## Ta10Ge3Si3 (space group Fmm2)
PBE results
formation enthalpy: -0.4 eV/atom